DFT results

According to r2SCAN+rVV10 with PBEsol's Born charges and ε∞, rock-salt-structured MgO with Mg-site Be substitution (4 in 16 f.u.) (one quasi-random cell, (111) film at -1% biaxial strain, space group P1, pseudocubic axes a ≤ b ≤ c, single domain at 0 K and fixed strain) (remark: not checked against measurements; for one orientation of the dopants; r2SCAN+rVV10 misses the rise in permittivity seen in real (Be,Mg)O films) has a large-signal out-of-plane permittivity over ±1 MV/cm of 8.89, an out-of-plane ΔP at 1 MV/cm of 0.70 μC/cm² and an energy-storage density W at 1 MV/cm normal to the film of 0.35 J/cm³.
At the r2SCAN ΔSCF level, the metal atom (of those within 4 Å) whose 1s level changes most at interstitial H (charge +1) in low-density a-InGaZnO4 model with ρ = 5.53 g·cm⁻³ (remark: not checked against measurements; a learned potential made the glass; some sites aren't minima in HSE06; some sites include a lasting rearrangement of the glass) shows a 1σ scatter in ΔE_B(Zn 2p) over 11 sites where the atom is Zn of 0.25 eV.